crystal  case  theory  remark  oxygen K-edge XAS onset (0.25 Mb cross-section threshold) [eV]  O K-edge XAS centroid (528–548 eV) [eV]  photon energy of the 1st of 4 absorption maxima at the oxygen K edge [eV]  photon energy of O K-edge absorption peak 2 of 4 [eV]  O K-edge XAS peak energy E_peak (3rd of 4) [eV]  position of the 4th of 4 absorption peaks at the O K edge [eV]
low-density amorphous structure of InGaZnO4 at 5.53 grams per cubic centimetre  O atom (neighbours Ga at 1.84 Å (which has 4 O), Ga at 1.85 Å (4 O), Zn at 2.05 Å (5 O); 3.44 Å from the defect) at an O vacancy (charge 0; the missing O was bonded to 2 In and 1 Ga; nearest metals In at 1.5 Å, In at 2.0 Å, Ga at 2.9 Å, Ga at 3.2 Å and In at 3.2 Å), 1 eV line broadening, absolute energy scale set by the measured peak of ZnO  r2SCAN with half a core hole  such values missed their lab check; a learned potential made the glass  532.16  539.17  535.1  537.0  540.1  545.7